Simulation summary

When LiIO3 [P63] is calculated with r2SCAN (remark: signs depend on the cell's orientation), the d$_{14}$ is 2.0 pC/N, the d$_{15}$ is 55.8 pC/N, the d$_{31}$ is 5.4 pC/N and the d$_{33}$ is 17.5 pC/N. Experiment gives LiIO3 (P63) a piezoelectric coefficient d15 of 55.5 pC/N (α, single crystal), a piezoelectric coefficient d31 of 3.5 pC/N (α, single crystal) and a piezoelectric coefficient d33 of 48.5 pC/N (α, single crystal).
We ran r2SCAN on NiSrC$_2$ [Amm2, orthorhombic] (remark: signs depend on the cell's orientation) and found that its d$_{15}$ is -1.6 pC/N, its d$_{24}$ is -1.1 pC/N, its d$_{31}$ is 2.4 pC/N, its d$_{32}$ is 2.7 pC/N and its d$_{33}$ is -2.4 pC/N.
When Co$_5$Nb$_4$As$_5$ [I-4, tetragonal] is calculated with r2SCAN (remark: signs depend on the cell's orientation), the d$_{14}$ is 2.2 pC/N, the d$_{15}$ is -1.5 pC/N, the d$_{31}$ is -0.7 pC/N and the d$_{36}$ is 2.0 pC/N.
When Ca$_3$Sr$_3$As$_4$P$_2$ [P-62m, hexagonal] is calculated with r2SCAN+rVV10 and r2SCAN (remark: signs depend on the cell's orientation), the d$_{11}$ is -2.8 pC/N.
We ran r2SCAN+U and HSE06 on MnYO$_3$ [P6$_3$cm, hexagonal] (remark: signs depend on the cell's orientation) and found that its d$_{15}$ is 3.9 pC/N, its d$_{31}$ is -0.3 pC/N and its d$_{33}$ is 1.0 pC/N.
We ran r2SCAN on AlInCu$_2$Se$_4$ [I-42m, tetragonal] (remark: signs depend on the cell's orientation) and found that its d$_{14}$ is -3.7 pC/N and its d$_{36}$ is -1.1 pC/N.
We ran r2SCAN on Mg2ZnO3 [Cc] (remark: signs depend on the cell's orientation) and found that its d$_{31}$ is 2.8 pC/N, its d$_{32}$ is 2.8 pC/N, its d$_{33}$ is -5.6 pC/N and its d$_{35}$ is 0.2 pC/N.
When Ga$_2$Te$_3$ [Cc, monoclinic] is calculated with r2SCAN+rVV10 and r2SCAN (remark: signs depend on the cell's orientation), the d$_{11}$ is -3.1 pC/N, the d$_{12}$ is 2.0 pC/N, the d$_{13}$ is 0.1 pC/N, the d$_{15}$ is -1.2 pC/N, the d$_{24}$ is 5.2 pC/N and the d$_{26}$ is 2.6 pC/N.
We ran r2SCAN+rVV10 and r2SCAN on In$_2$ZnSeS$_3$ [P1, triclinic] (remark: signs depend on the cell's orientation) and found that its d$_{21}$ is 0.0 pC/N, its d$_{22}$ is -0.4 pC/N, its d$_{23}$ is 0.5 pC/N, its d$_{24}$ is 3.1 pC/N, its d$_{25}$ is 7.9 pC/N and its d$_{26}$ is -0.3 pC/N.
We ran r2SCAN on In$_2$CuAgS$_4$ [I-4, tetragonal] (remark: signs depend on the cell's orientation) and found that its d$_{14}$ is -9.9 pC/N, its d$_{15}$ is 1.0 pC/N, its d$_{31}$ is 0.7 pC/N and its d$_{36}$ is -9.4 pC/N.
When V$_2$ScAgO$_7$ [C2, monoclinic] is calculated with r2SCAN (remark: signs depend on the cell's orientation), the d$_{14}$ is -9.6 pC/N, the d$_{16}$ is 14.5 pC/N, the d$_{21}$ is 2.9 pC/N, the d$_{22}$ is -6.4 pC/N, the d$_{23}$ is 2.3 pC/N and the d$_{25}$ is 2.2 pC/N.
We ran r2SCAN and HSE06 on Y3NiAlS7 [P63] (remark: signs depend on the cell's orientation) and found that its d$_{14}$ is 0.3 pC/N, its d$_{15}$ is 2.5 pC/N, its d$_{31}$ is 2.6 pC/N and its d$_{33}$ is -9.7 pC/N.
We ran r2SCAN+U on NiP$_2$O$_7$ [P2$_1$, monoclinic] (remark: signs depend on the cell's orientation) and found that its d$_{34}$ is 5.3 pC/N and its d$_{36}$ is 2.6 pC/N.
When MgSiAsP [Cc, monoclinic] is calculated with r2SCAN (remark: signs depend on the cell's orientation), the d$_{31}$ is -3.1 pC/N, the d$_{32}$ is 3.2 pC/N, the d$_{33}$ is -0.1 pC/N and the d$_{35}$ is 0.6 pC/N.
We ran r2SCAN and HSE06 on AlMnGd$_3$S$_7$ [P6$_3$, hexagonal] (remark: signs depend on the cell's orientation) and found that its d$_{14}$ is 0.2 pC/N, its d$_{15}$ is 0.6 pC/N, its d$_{31}$ is 4.9 pC/N and its d$_{33}$ is -17.6 pC/N.
We ran r2SCAN on CdAg$_4$Ge$_2$S$_7$ [Cc, monoclinic] (remark: signs depend on the cell's orientation) and found that its d$_{11}$ is -1.4 pC/N, its d$_{12}$ is -7.6 pC/N, its d$_{13}$ is 7.0 pC/N, its d$_{15}$ is 7.2 pC/N, its d$_{24}$ is -10.0 pC/N and its d$_{26}$ is -11.3 pC/N.